| formula | space group | case | functional | remark | result |
|---|---|---|---|---|---|
| SrLaIr2Ge4 | Amm2 | (010) surface, 4.4 Å film | r²SCAN | - | density of states within about 0.2 eV of the Fermi level 0.528 states/eV per atom |
| CoGeMo | - | (001)-oriented film, around 14 Å in thickness, indices relative to the ordered structure's axes, outermost Mo exchanged for Ta | r²SCAN | doubtful | spin polarisation near the Fermi level 4.90 %; largest spin moment on one atom 1.615 μB |
| ordered Sr0.5Ca0.5CuP | P-3m1 | - | HSE06 | doubtful: it includes the strain energy of another functional's geometry | formation energy -0.95 eV/atom |
| Au2PbY2 | P42/mnm | point defect Sn_Pb, 1 of 8 replaced | HSE06 | doubtful: it includes the strain energy of another functional's geometry | substitution energy -0.25 eV |
| Sc3Pd2 | P4/mbm | (100) surface, 10.9 Å film | HSE12 | - | density of states within about 0.2 eV of the Fermi level 0.480 states/eV per atom |
| ordered NiSi0.875Ge0.125 | R3 | - | PET-OMat-S (machine-learned potential) | - | bulk modulus 172 GPa |
| Y2ScIn3Se6 | C2/m | Tl substituting for In (site 2 of 2), 1 in 12 | r2SCAN+rVV10 | - | substitution energy -0.40 eV |
| AlGa2LaMg | I-4m2 | (100) surface plane, d_slab = 10.8 Å | r2SCAN+SOC | doubtful: it includes the strain energy of another functional's geometry | surface energy 1.11 J/m2 |
| CuPd8 | - | (110)-oriented film, ~12 Å thick ({100} of the parent cubic lattice), outermost Pd replaced by Ni | GGA-PBEsol | - | magnetic moment 0.41 μB/atom |
| ordered Hf0.5Ti2.5N2O3 | Cm | point defect S_N (site 1 of 4), 1 of 12 replaced | SevenNet-0 (machine-learned potential) | - | substitution energy 0.89 eV |
| PSSe2Y4 | P2/m | point defect As_P, 1 of 4 replaced | HSE06 | - | substitution energy 0.36 eV |
| ordered Mg0.4Zn0.6S0.8Te0.2 | R3m | (11-20) surface plane, d_slab = 3.9 Å | HSE12+SOC | - | electron affinity 2.92 eV |
| ClO3Tl | R3m | (11-20) surface plane, d_slab = 6.0 Å | HSEsol | doubtful: it includes the strain energy of another functional's geometry | surface energy 0.11 J/m2 |
| Li3As | P63/mmc | neutral Li interstitial, 24-atom cell | TPSS | doubtful | calculated widest gap near the Fermi level 0.544 eV |
| rhombohedral Sb2Te3 | R-3m | - | LDA+U | - | calculated gap between filled and empty levels 0.055 eV |
| Ba4NaO12Ta3 | Im-3m | - | r2SCAN+rVV10 | doubtful | hole mass (harmonic mean over directions) 3.464 m_e |
| AlHf4Ni | P4/mcc | (101) surface plane, d_slab = 6.1 Å | r²SCAN | - | work function 3.82 eV |
| Pb3Se4Sn2Te | R3m | (11-20) surface plane, d_slab = 4.3 Å | r2SCAN+rVV10 | - | ionization potential 4.86 eV |
| In2Te3 | R-3c | (0001) surface, 10.0 Å film | r²SCAN | - | mean distance to the nearest neighbour 2.955 Å; distance between the film's outermost nuclei 6.907 Å; shortest distance between two atoms 2.895 Å |
| ordered Sc0.75In0.25N | I4/mmm | (100) surface plane, d_slab = 4.5 Å | LAK | - | ionization potential 4.12 eV |
| AsCNTi3 | P-3m1 | point defect P_N, 1 of 8 replaced | r²SCAN | - | lattice constant a 3.184 Å; lattice constant c 16.68 Å; mean distance from the doped site to its 6 nearest neighbours 2.319 Å; change in volume per atom 2.356 % |
| ZrPt3S2Se6 | P3m1 | neutral Li interstitial, 36-atom cell | r2SCAN+D3(BJ) | - | density of states within about 0.4 eV of the Fermi level 0.261 states/eV per atom |
| BaInP | Pnma | - | GGA-PBEsol | - | calculated band gap 0.00 eV |
| Co2Ga2IrMn2Ni | P-4m2 | point defect Fe_Co (site 1 of 2), 1 of 8 replaced | MACE-MPA-0 (machine-learned potential) | - | substitution energy 0.27 eV |
| Br2IZr | Amm2 | point defect S_Br (site 1 of 3), 1 of 16 replaced | HSE06+D3(BJ) | - | calculated gap between filled and empty levels 0.000 eV |
| CaBi | P63/mmc | - | LDA | - | density of states within about 0.2 eV of the Fermi level 0.356 states/eV per atom; mean Fermi velocity 7.533 10⁵ m/s |
| BaSrY2F10 | C2/m | - | MS1 | doubtful: it includes the strain energy of another functional's geometry | formation energy -4.02 eV/atom |
| HfZrO | P21/c | Ti substituting for Zr, 1 in 8 | GGA-PBEsol | - | density of states within about 0.4 eV of the Fermi level 0.442 states/eV per atom |
| γ-GaSe | R3m | point defect Sc_Ga (site 2 of 2), 1 of 14 replaced | rVV10 | doubtful: this method may have relaxed the cell to another structure than the given one | substitution energy -1.08 eV |
| Au2BaInSn | I-4m2 | (100) surface plane, d_slab = 9.3 Å | r²SCAN | - | mean distance to the nearest neighbour 2.912 Å; distance between the film's outermost nuclei 7.404 Å; shortest distance between two atoms 2.745 Å |
| CdS4Te2Zn5 | P3m1 | - | DD-RSH-CAM+SOC | - | calculated widest gap near the Fermi level 1.219 eV; calculated gap between filled and empty levels 1.219 eV |
| ordered Hf0.5Zr2.5C2 | C2/m | - | MACE-MPA-0 (machine-learned potential) | - | formation energy -0.76 eV/atom |